First-principles data

Calculations on NaMgScTeSe2 [R3m] with HSEsol yield a theoretical direct band gap of 2.25 eV, a mass density of 4.11 g/cc and an energy relative to competing phases of 36 meV per atom.